Calculated properties

Compound & System & Theory & Remark & Result \\
\hline
spinel-type ZnGa$_{2}$O$_{4}$ (001) with a Co (0001) overlayer & - & r2SCAN+rVV10 with HSE06 band edges & - & electron injection barrier 1.14 eV \\
TiAl-terminated antiperovskite-type Ti$_{3}$AlC (001) with a Cu (111) overlayer & - & r2SCAN+rVV10 & this method failed its lab check & ideal work of separation 3.10 J/m²; work of adhesion (lesser of the work of separation and twice the metal surface energy) 3.10 J/m²; θ$_{c}$ 48 degrees \\
P63/mmc TaS2(0001) on P-1 HfZrO4(101) [baddeleyite (-101)] & - & r2SCAN+rVV10 & this method failed a lab check: work of separation & ideal work of separation 0.55 J/m² \\
P63/mmc Ti3AlC2(0001) on Cc Cu2GeSe3(010) & - & r2SCAN+rVV10 with HSE06 band edges & this method failed a lab check: a barrier's change between two metals on one substrate & electron injection barrier -0.17 eV; hole injection barrier 0.65 eV \\
film of MoO$_{3}$ (100) (Pnma) on Al$_{2}$TiO$_{5}$ (010) (Cmcm) & - & r2SCAN+rVV10 with HSE06 band edges & - & valence-band edge of MoO$_{3}$ above that of Al$_{2}$TiO$_{5}$ -0.53 eV; conduction-band edge of MoO$_{3}$ above that of Al$_{2}$TiO$_{5}$ -2.05 eV \\
HfRu (100) (Pm$\bar{3}$m)/SrV$_{2}$O$_{6}$ (100) (Pnma) interface & - & r2SCAN+rVV10 & - & minimum interfacial distance 1.96 angstrom; interfacial dipole energy -1.68 eV \\
bilayer LiAlP2S6 & - & r2SCAN+rVV10 & this method failed a lab check: work of separation & W$_{sep}$ 0.215 J/m² \\
Ga substituting for Ge or Si at the interface between Si$_{0.5}$Ge$_{0.5}$ and the Ge(001) substrate & 1.55×10¹⁴ per cm² & HSE & the alloy is an ordered stand-in & site energy w.r.t. the main interface site (substitutional, bulk-like Ge) -0.04 eV; substitutional impurity energy in the third atomic plane of germanium, referenced to the principal interface site 0.00 eV; relative energy (Ge site in the 2nd Ge atomic layer vs. main interface site) 0.01 eV; substitutional impurity energy on the silicon site in the bulk region of Si$_{0.5}$Ge$_{0.5}$, referenced to the principal interface site 0.19 eV \\
crystalline Hf$_{3}$VC$_{4}$/a-ZrO$_{2}$ gate stack & - & r²SCAN & a learned potential made the glass & vacuum WF of the gate electrode with the dielectric removed 3.525 eV; work of separation W$_{sep}$ without relaxation 2.405 J/m² \\
Si$_{3}$N$_{4}$ (0001) (α-silicon nitride type) with a Cu (111) overlayer & - & r2SCAN+rVV10 & - & interlayer distance at the interface 1.65 angstrom \\
P4/mmm NbRu(101) on I-42d AgInTe2(110) & - & r2SCAN+rVV10 with HSE06 band edges & this method failed a lab check: a barrier's change between two metals on one substrate & electron injection barrier -0.03 eV; hole injection barrier 0.82 eV \\
Pnma TiB(210) on P63mc CdSe(10-10) & - & r2SCAN+rVV10 with HSE06 band edges & this method failed a lab check: a barrier's change between two metals on one substrate & electron injection barrier -0.38 eV; hole injection barrier 1.84 eV \\